formula & space group & system & expt. & functional & remark & result \\
\hline
NiB & Pnma & - & - & PBE & - & compression modulus 256 GPa \\
α-Fe2O3 & R-3c & - & density 5.26 g/cm³ (α (hematite)), cohesive energy 5.04 eV per atom (heats of formation) & PBE & - & crystal density 4.95 g/cc; E_coh 4.86 eV per atom \\
PtCuGa & Pnma & - & - & r2SCAN & - & shear modulus μ 31.7 GPa; Young's modulus of elasticity 90 GPa \\
ScCrS₂ & P3̄m1 & - & - & r2SCAN & - & crystal density 3.83 g/cc; E_compound − E_competing phases 93 meV atom⁻¹; E_coh 4.86 eV per atom; N(EF) 0.31 per eV per atom \\
Eu₂RhIr & Amm2 & - & - & PBE & - & enthalpy of formation -0.4 eV per atom \\
FeCr₂O₇ & P1 & - & - & r2SCAN+U & - & crystal density 3.03 g/cc; N(EF) 0.11 per eV per atom \\
DyPo₂ & Cmcm & - & - & r2SCAN & - & dysprosium d-orbital projected density of states at the Fermi energy 0.12 per eV per Dy atom \\
NaV3O6 & Cmcm & - & - & r2SCAN+U & the magnetic order is undecided & magnetic moment 0.4 μB/atom \\
tetragonal CsAuI3 perovskite & I4/mmm & gap: HSE06, wavelength: 589, thickness: 500 & - & r2SCAN+rVV10 with independent particles and HSE06's gap, at long wavelengths & - & zero-frequency IPA refractive index n(0) 3.40; IPA birefringence Δn(0) in the static limit 1.482 \\
Li₂Ag₂Bi₂NiO₈ & P2/m & - & - & r2SCAN+U & - & crystal density 6.10 g/cc; E_compound − E_competing phases 56 meV atom⁻¹ \\
CsVF₃ & P6₃/mmc & - & - & HSE06 & - & volume per atom 19 Å3/atom \\
LiRh2Al3 & P-3m1 & - & - & r2SCAN & - & crystal density 6.10 g/cc; E_compound − E_competing phases 11 meV atom⁻¹; E_coh 4.75 eV per atom; N(EF) 0.34 per eV per atom \\
LaSm₂Nb₃O₁₂ & I4₁/amd & - & - & r2SCAN & - & volume per atom 16 Å3/atom \\
Li₃Mn₂Fe₃O₈ & P1 & - & - & r2SCAN & - & volume per atom 11 Å3/atom \\
Ba₄CeMn₃O₁₂ & R3̄m & - & - & r2SCAN+U & - & maximum on-site magnetic moment 2.55 Bohr magnetons; saturation magnetisation μ_0M_s 0.00 T; energetic preference for ferromagnetism over the lowest-lying alternative ordering -28 meV per magnetic atom \\
Mg₂TiO₄ (dimagnesium titanate) & Imma & - & - & r2SCAN & - & volume per atom 11 Å3/atom \\
LaTiO₃Br & C2/m & - & - & r2SCANh & - & volume per atom 17 Å3/atom \\
Sr2PbI6 & R-3m & - & - & r2SCAN+rVV10 & - & magnetic moment 0.0 μB/atom \\
UBeSi & P6₃/mmc & - & - & r2SCAN & - & enthalpy of formation -0.4 eV per atom \\
GdMgAu₂ & P4/mmm & - & - & PBE & - & compression modulus 77 GPa \\
Na2MnTe2 & Ibam & - & - & HSE06 & - & calculated min. direct gap 3.00 eV; crystal density 3.93 g/cc \\
FeAlBr6 & R3 & - & - & r2SCAN & - & maximum on-site magnetic moment 3.92 Bohr magnetons; saturation magnetisation μ_0M_s 0.00 T; energetic preference for ferromagnetism over the lowest-lying alternative ordering -10 meV per magnetic atom \\
NbO2I & Pnma & - & - & HSE06 & - & calculated min. direct gap 1.90 eV \\
BaFeO₃ & P3̄m1 & - & - & HSE06 & - & electronic band gap at the HSE06 level 2.21 eV \\